Task: estimate the DFT (r2SCAN) result for the 193Ir Mössbauer spectrum of MgIr5 (R32).
Answer: mean IS (vs. metallic Ir) 0.17 mm/s

Q: What does DFT (r2SCAN) give for the Mössbauer signal from 193Ir nuclei in tetragonal V-Ir-Zn compound V3Ir4Zn (P4/mmm, No. 123)?
A: The mean IS (vs. metallic Ir) is 0.96 mm/s.

Q: What does DFT (r2SCAN) give for the Mössbauer signal from 193Ir nuclei in orthorhombic Y-Ir-Zn compound Y2Ir5Zn5 (Pmmm, No. 47)?
A: The mean IS (vs. metallic Ir) is 0.21 mm/s.

Q: What does DFT (r2SCAN) give for the Mössbauer signal from 193Ir nuclei in triclinic IrTeSe2 (P1, No. 1)?
A: The mean IS (vs. metallic Ir) is -0.76 mm/s.

Task: estimate the DFT (r2SCAN) result for the Mössbauer signal from 193Ir nuclei in tetragonal V2CoNiIr2Al2 (P-4m2, No. 115).
Answer: mean IS (vs. metallic Ir) 1.28 mm/s

Q: What does DFT (r2SCAN) give for the Mössbauer signal from 193Ir nuclei in hexagonal yttrium iridium tin silicide (Y3Ir9Sn3Si2) (P-62m, No. 189)?
A: The mean IS (vs. metallic Ir) is -0.32 mm/s.

Q: What does DFT (r2SCAN) give for the Mössbauer signal from 193Ir nuclei in tetragonal strontium magnesium iridium silicide (SrMgIr2Si) (P4/nmm, No. 129)?
A: The mean IS (vs. metallic Ir) is 0.88 mm/s.

Task: estimate the DFT (r2SCAN) result for the Mössbauer signal from 193Ir nuclei in orthorhombic Ti3FeIr2Ga2Al (Amm2, No. 38).
Answer: mean IS (vs. metallic Ir) 1.19 mm/s